HfTi (Pmm2, no. 25) was studied in DFT-PBEsol, where its electronic density of states near the Fermi level (within about 0.2 eV) equals 0.896 states/eV per atom.
GeHf5N8 (Pm) was studied in DFT (r2SCAN) (remark: doubtful), where its effective mass of electrons equals 0.44 m0.